Computed values

Formula  Space group  Case  Functional  Result
SnSi3C2Ge2  Pm  -  r²SCAN  lattice constant a 4.934 Å; lattice constant b 3.136 Å; lattice constant c 8.082 Å; density 4.943 g/cm³; mean distance to the nearest neighbour 2.084 Å; β of the conventional cell 91.21 °
ordered Ge0.75Si0.25  P-6m2  uniaxial [0001] strain of -2%  r²SCAN  lattice constant a 3.960 Å; lattice constant c 12.79 Å; density 4.705 g/cm³; mean distance to the nearest neighbour 2.400 Å; shortest distance from Si to its first shell of neighbours 2.339 Å; longest distance from Si to its first shell of neighbours 2.410 Å
ordered PbSe0.25Te0.75  R-3m  biaxially strained by -2.4% in the (0001) plane  LDA  lattice constant a 4.351 Å; lattice constant c 44.81 Å; density 8.751 g/cm³; mean distance to the nearest neighbour 3.113 Å; shortest distance from Te to its first shell of neighbours 3.164 Å; longest distance from Te to its first shell of neighbours 3.169 Å
intermetallic TaRuCo2  P4/mmm  -  PBE  lattice constant a 3.740 Å; lattice constant c 3.717 Å; density 12.77 g/cm³; mean distance to the nearest neighbour 2.637 Å; shortest distance from Co to its first shell of neighbours 2.637 Å; longest distance from Co to its first shell of neighbours 2.645 Å